DFT results

strontium carbonate (R3m)
functional: HSE12s
elastic Debye temperature: 414.9 K

TaTiC (Cm)
functional: DFT-PBEsol
elastic Debye temperature: 446.1 K

RbKAuAs (P21/m)
functional: DFT-PBEsol
elastic Debye temperature: 144.0 K

K2CdSiS4 (C2)
functional: DFT-HSE06
elastic Debye temperature: 190.7 K